First-principles data

At the TASK on r2SCAN geometries level, Si3Ge (P-4m2) with P on 2.08% of the Ge sites (2.5×10²⁰ cm⁻³) (ordered alloy, periodic array of neutral dopants, at the undoped r2SCAN lattice, no spin-orbit coupling) (remark: not checked against measurements) shows a shift of the valence band maximum on doping, referenced to the host atomic cores of -0.017 eV, a VBM spectral weight of 98 %, a proportion of the VBM wavefunction residing on P of 0.3 %, a doping-induced conduction band edge shift (aligned at the host cores) of -0.048 eV, a spectral weight retained by the conduction band edge of 99 % and a CBM weight on P of 1.8 %.

At the LAK on r2SCAN geometries level, Ga-substituted SiGe (F-43m, Si-site dopant fraction 6.25%, dopant concentration 1.5×10²¹ cm⁻³) (ordered alloy phase, periodic dopants in the neutral charge state, undoped r2SCAN lattice vectors, spin-orbit effects omitted) (remark: not checked against measurements) shows a shift of the valence band maximum on doping, referenced to the host atomic cores of 0.213 eV, a VBM spectral weight of 94 %, a proportion of the VBM wavefunction residing on Ga of 6.1 %, a doping-induced conduction band edge shift (aligned at the host cores) of 0.114 eV, a spectral weight retained by the conduction band edge of 98 % and a CBM weight on Ga of 2.3 %.